{"compound": "decomposition of Si2Cl6* into SiCl2SiCl3* and Cl* over Si/Ti-terminated TiSi2(131) in the C54 phase (lattice constants ordered a < b < c)", "method": "rev-vdW-DF2", "remark": "not checked against measurements", "ΔrE for separately adsorbed species [eV]": -2.63}